Task: estimate the r²SCAN result for Y2Ni3AlSi4 in P-4m2.
Answer: main component Vzz of the EFG tensor at Y 4.53 ×10²¹ V/m², EFG asymmetry parameter η at the Y site 0.12, main component Vzz of the EFG tensor at Al -1.03 ×10²¹ V/m², EFG asymmetry parameter η at the Al site 0.00, Al quadrupolar coupling magnitude 3.64 MHz and highest zero-field quadrupole resonance frequency of the Al nuclei 1.09 MHz

Q: What does r²SCAN give for recoil-free γ-ray resonance absorption by iridium-193 in Sc2Fe3Ir in P6_3/mmc?
A: The iridium isomer shift referenced to metallic iridium is 1.74 mm/s.

Task: estimate the r²SCAN result for Pb2CrO4(TeO3) in P2_1/c.
Answer: average Bader charge of Pb 1.49 e, average Bader charge of Cr 2.16 e, average Bader charge of Te 2.39 e and average Bader charge of O -1.08 e

Q: What does r²SCAN give for SrNi2P2 in I4/mmm?
A: The elastic constant C11 is 189 GPa, the elastic constant C12 is 27.5 GPa, the elastic constant C13 is 59.8 GPa, the elastic constant C33 is 88.8 GPa, the elastic constant C44 is 46.3 GPa and the elastic constant C66 is 34.7 GPa.

Q: What does r²SCAN give for Na2NpF8 in I4/mmm?
A: The m(Np) is 0.94 μ_B.

Task: estimate the r²SCAN+U result for Cr2SnGeO8 in C2/m.
Answer: elastic constant C11 431 GPa, elastic constant C12 0.2 GPa, elastic constant C13 157 GPa, elastic constant C22 469 GPa, elastic constant C23 158 GPa and elastic constant C33 513 GPa

Task: estimate the r²SCAN result for RhAu2Zn3 in P4/mmm.
Answer: shear modulus of elasticity 40.5 GPa, elastic modulus (E) 111 GPa, Poisson's coefficient ν 0.38, volumetric mass density 12.9 g/cm3, incompressibility K 149 GPa and universal elastic anisotropy index 1.4

Task: estimate the r²SCAN+U+rVV10 result for CuFeICl3 in P1.
Answer: mean atomic volume 27.0 Å³ per atom

Task: estimate the r²SCAN result for Ba2BiTeO6 in Fm-3m.
Answer: main component Vzz of the EFG tensor at Ba 0.00 ×10²¹ V/m², main component Vzz of the EFG tensor at Bi 0.00 ×10²¹ V/m², main component Vzz of the EFG tensor at Te 0.00 ×10²¹ V/m², main component Vzz of the EFG tensor at O 10.0 ×10²¹ V/m², EFG asymmetry parameter η at the O site 0.00 and O quadrupolar coupling magnitude 6.22 MHz

Q: What does r²SCAN give for SrGe2O5 in C2/c?
A: The energy separation between the two highest valence bands is 0.12 eV.

Q: What does r²SCAN+rVV10 give for Na3ScBr6 in P-31c?
A: The electron density-of-states effective mass is 19 m_0, the conduction-band effective DOS at 300 K is 2.1e+21 cm^-3, the ΔE to next CB is 0.00 eV, the hole effective mass is 5.2 m_0, the density-of-states mass md* for holes is 5.7 m_0 and the Nv at 300 K is 3.4e+20 cm^-3.

Task: estimate the r²SCAN result for NaLiTlSb in F-43m.
Answer: energy separation between the two highest valence bands 0.33 eV